Simulation summary

crystal & symmetry & system & lab value & theory & remark & result \\
\hline
Ge$_{2}$SbBiSe$_{5}$ & - & ultrathin sheet, parallel-stacked bilayer, Se on top of Sb & - & r2SCAN+rVV10 & - & bilayer E$_{bind}$ per unit area 0.281 J m-2 \\
Mn$_{3}$Sn & No. 194 & - & a = 5.665, c = 4.533 Å (Ni3Sn (D0_19) type, Mn-saturated at 490-640 C, X-ray diffraction) & GGA-PBE & - & unit-cell edge length a 5.447 angstrom; lattice constant c 4.313 angstrom; calculated density 8.494 g/cm³; average distance from each atom to its closest neighbor 2.529 angstrom; mean interatomic distance between manganese and its 12 nearest neighbouring atoms 2.684 angstrom \\
TaAs2 & I4/mmm & - & - & WC & - & theoretical band-gap energy 0.00 eV \\
Ni2BC & Pbcm & 2 + 2 superlattice & - & MACE-MPA-0 (machine-learned potential) & - & ΔE$_{f}$ 0.18 eV atom⁻¹ \\
LaYSc2O6 & P-3m1 & 1 + 1 superlattice & - & MACE-MPA-0 (machine-learned potential) & - & shear modulus (VRH average) 61.73 GPa; Young's modulus (Voigt–Reuss–Hill average) 161.7 GPa; highest phonon frequency at q = 0 for the cell used in the calculation 676.3 cm-1; Poisson's ratio ν$_{H}$ in the Hill approximation 0.310; polycrystalline P-wave velocity 6.884 km s⁻¹; transverse sound velocity v$_{t}$ of the polycrystalline aggregate 3.614 km s⁻¹ \\
InGaPAs & P-4m2 & 2 + 2 superlattice & - & r2SCAN+rVV10 & - & direction-averaged hole mass m$_{h}$ (harmonic mean) 0.143 m₀ \\
LiTaNCl & No. 187 & - & - & r2SCAN+rVV10 & doubtful: it includes the strain energy of another functional's geometry & ΔE$_{f}$ -1.02 eV atom⁻¹ \\
Ga$_{2}$NP & No. 160 & - & - & GGA-PBEsol & doubtful: it includes the strain energy of another functional's geometry & ΔE$_{f}$ -0.24 eV atom⁻¹ \\